Compound; Case; Method; Remark; d_avg of the bonds involved in the stretching mode [Å]
(101) facet of SiO₂ (α-cristobalite) terminated by NH₂ at an areal density of 4.9 nm⁻²; band of the symmetric N-H stretch of weakly hydrogen-bonded NH2 bonded to Hf and Si (one mode per cell) at the reacting site after the step N-H* + HfCl4 → N-HfCl3* + HCl, simulation cell of 1.6 nm²; HSE06-D3(BJ); "one of several forms of this termination; the product may have lower forms"; 1.021